Simulation summary

Calculations on the neutral sodium vacancy in NaSrRu2O6 [Pmc21] (40-atom supercell, elemental reference states) with DFT-r2SCAN yield a formation enthalpy of 3.7 eV.
Calculations on Ti3MoSi4 [Cmc21] with DFT-HSE06 (remark: doubtful: it includes the strain energy of another functional's geometry) yield a ΔE_f of -0.7 eV/atom.
With DFT-PBEsol, we obtain for Mg2Cd4S2TeSe3 [C2] a ΔE_f of -0.7 eV/atom.
With DFT-r2SCAN, we obtain for a neutral La vacancy in La2Ir3PdSi4 [P-4m2] (30-atom cell, from the pure elements) a formation enthalpy of 4.7 eV.
With DFT-PBEsol, we obtain for Cu4Zn2SiGeS8 [Amm2] a hole eff. mass (directional harmonic avg.) of 0.371 m_e and an E_mix (ref. Cu2ZnGeS4 and Cu2ZnSiS4, both I-42m) of 1.390 meV per atom.
With DFT (LDA), we obtain for Ta substituting for Ti in ZrTiSnS6 [P3m1] (1 in 4) (remark: doubtful: it includes the strain energy of another functional's geometry) a substitution energy of 0.7 eV.
With optB86b-vdW, we obtain for a two-dimensional structure of magnesium diiodide [P3m1] (1L) a hole eff. mass (directional harmonic avg.) of 0.606 m_e.
With r2SCAN+rVV10, we obtain for barium at the cesium position in Cs2AgF5 [P4/mmm] (25% Ba substitution) (remark: doubtful: the cells may be in different spin or electronic states, so their differences needn't come from the stated change) a net spin magnetisation per cell of 3 μB and a max. atomic spin moment m_s of 0.792 μB.
Calculations on Si substituting for C (next to 2 Mo, 1 Ti and 3 Zr) in Zr2TiMoC4 [P-1] (1 in 16) with r2SCAN+SOC (remark: doubtful: it includes the strain energy of another functional's geometry) yield a substitution energy of 2.3 eV.
With DFT-PBEsol, we obtain for a (0001) slab of tellurium [P3121] (6.0 Å thick layer) an electron affinity (EA) of 4.9 eV. As measured, Te (P3121) has an electron affinity of 4.6 eV.
With DFT-PBEsol, we obtain for the neutral palladium vacancy in palladium monotelluride [R3m] (in the tellurium-rich limit, using a cell of 30 atoms) a formation enthalpy of 0.2 eV.
With r2SCAN-L, we obtain for Pt substituting for Mg (site 2 of 2) in Mg2SiO4 [P-3m1] (1 in 12) a net spin magnetisation per cell of 2 μB and a max. atomic spin moment m_s of 1.345 μB.
Calculations on Ir2PdSi2 [P4/mbm] with mBEEF yield an average DOS within approximately ±0.2 eV of the Fermi level of 0.330 states/eV per atom.
With DFT-r2SCAN, we obtain for iridium at the rhodium position in RhPd2 [I4/mmm] (site fraction 1/9) a substitution energy of 0.3 eV.
With r2SCAN+rVV10, we obtain for a (110) slab of Ti3Co2 [P4/mmm] (4.2 Å thick layer) (remark: doubtful) an average DOS within approximately ±0.2 eV of the Fermi level of 0.818 states/eV per atom, a spin polarization ratio near the Fermi energy of 6.80 % and a max. atomic spin moment m_s of 1.115 μB.
Calculations on Sr12AgPt3 [R-3] with MACE-MPA-0 (machine-learned potential) yield an average volume per atom of 44 Å3/atom.